Calculated properties

titanium mononitride (TiN) (Fm-3m, No. 225), Cl_i migration, in its equilibrium configuration Cl kicks out a host N atom and occupies its site | RPBE on rescaled r2SCAN geometries (remark: not checked against measurements; the small cell strains the interstitial, raising its energy; the small cell strains the saddle, raising its energy) | migration barrier for diffusion in three dimensions (without zero-point energy): 2.58 eV | migration barrier for diffusion in three dimensions (with zero-point energy from r2SCAN): 2.58 eV
nickel monosilicide (NiSi) (Pnma, No. 62), substitutional Cu impurity at the Ni site (Cu_Ni), chemical-potential range limited by precipitation of the pure elements or by vacancies forming spontaneously, without other compounds as competing phases | optB86b-vdW on r2SCAN geometries (remark: not checked against measurements) | solution energy (Ni-rich, Cu from bulk Cu): 1.34 eV | solution energy (Si-rich, Cu from bulk Cu): 0.36 eV
the gas-phase reaction MoOCl4 + SiF(OH)(OSiH3)2 → Mo(OSiF(OSiH3)2)(OH)Cl4, second reactant: a molecular model of a silanol beside a fluoride; surface modeled: silica | ωB97M-V//ωB97X-D3(BJ) (ωB97X-V for some structures) | Eckart tunneling factor at the highest transition state (100 °C): 2.6 | Eckart tunneling factor at the highest transition state (200 °C): 1.8 | Eckart tunneling factor at the highest transition state (300 °C): 1.5 | Eckart tunneling factor at the highest transition state (400 °C): 1.3
O vacancy near the amorphous HfO2/amorphous In2O3 interface, 1.0 Å into the amorphous HfO2 from interface 1, total charge 0, reaction: the O vacancy + H2 → 2 H on its cations | RPBE (remark: one path at one site in one model; an end point may not be fully relaxed; may include a change elsewhere in the stack; more than one step, with one saddle converged; not checked against measurements) | forward barrier: 0.10 eV
loss of one H atom from adsorbed CH3NCCH to the Al/Co-terminated CoAl(110) surface, leaving CH2NCCH* and H* | harmonic transition-state theory on rev-vdW-DF2 (remark: this method missed its lab check on barriers) | log10 of the forward rate constant in s⁻¹ (200 °C): 7.1 | log10 of the forward rate constant in s⁻¹ (300 °C): 8.1 | log10 of the forward rate constant in s⁻¹ (400 °C): 8.9 | log10 of the backward rate constant in s⁻¹ (300 °C, per site at unit coverages): 5.5
In-Ga-Zn oxide (amorphous, 1:3:2 metal atomic ratio), O atom (bonded to 2 Ga and 1 Zn; 3.72 Å from the defect) at an O vacancy (charge +2; the missing O was bonded to 1 In and 2 Ga; nearest metals Ga at 2.2 Å, In at 2.6 Å, Ga at 3.0 Å, Zn at 3.4 Å and In at 3.5 Å) | r2SCAN (remark: not checked against measurements; a learned potential made the glass; includes a lasting rearrangement of the glass; without the cell's charged background, about 0.2 eV higher per unit of positive charge; with the core hole its sign may differ) | initial-state O 1s binding-energy shift (relative to its element's mean in the defect-free film): 0.47 eV | initial-state O 1s binding-energy shift (relative to the same atom without the defect): -0.18 eV
the gas-phase reaction dmbd → CH3C(CH2)CCH2 + CH3, dmbd: 2,3-dimethylbutadiene | rev-vdW-DF2//PBE0-D3(BJ) | reaction enthalpy at 298 K: 366.5 kJ/mol
a single Ni adatom on θ-TaN(0001), with a full layer of NH in the places of the next N | transition-state theory on rev-vdW-DF2 (remark: the same calculation in r2SCAN+rVV10 missed its lab check on barriers; an idealized termination) | rate per path of hopping in the easiest direction (25 °C): 6.9 s⁻¹ | rate per path of hopping in the easiest direction (100 °C): 1900 s⁻¹ | rate per path of hopping in the easiest direction (250 °C): 1.1e+06 s⁻¹ | rate per path of hopping in the easiest direction (400 °C): 4e+07 s⁻¹
amorphous TiO2 film surface with an areal OH density of 4.1/nm², reaction O-H* + HfCp2Me2 → O-Hf(C5H5)Me2* + CpH (HfCp2Me2 = bis(cyclopentadienyl)dimethylhafnium), surface cell area 1.46 nm² | HSE06-D3(BJ)//r2SCAN+rVV10 (remark: not checked against measurements; one patch of a glass that a learned potential made) | reaction energy (from the separated reactants to the adsorbed products): -1.63 eV | reaction energy (from the separated reactants to the separated products): -0.84 eV | reaction energy (from the separated reactants to the separated products, with the surface annealed): -0.95 eV | desorption energy of the gaseous product: 0.79 eV
a-Si2N2O with NH2, OH and NH surface densities of 1.7, 3.4 and 3.4 nm⁻², reaction N-H* + PH2(tBu) → N-PH(tBu)* + H2 (PH2(tBu) = (tert-butyl)phosphine), surface cell area 1.18 nm² | r2SCAN+rVV10 (remark: one patch of a glass that a learned potential made; the slab has a lower form) | Bader charge of the reacting N atom at the transition state: -1.60 e | Bader charge of the reacting P atom at the transition state: 1.37 e
wurtzite ZnO with Be on 25% of the cation sites, (0001) film at +3% biaxial strain, one quasi-random Zn36Be12O48 cell | LDA (remark: not checked against measurements) | static permittivity perpendicular to c (at fixed strain): 9.68 | static permittivity along c (at fixed strain): 10.39
gas-phase dissociative electron attachment e⁻ + Se(OMe)2 → Se(OMe)⁻ + OCH3 | r2SCAN-D4//ωB97X-D3(BJ) (remark: not checked against measurements) | thermochemical threshold energy at 0 K: 0.48 eV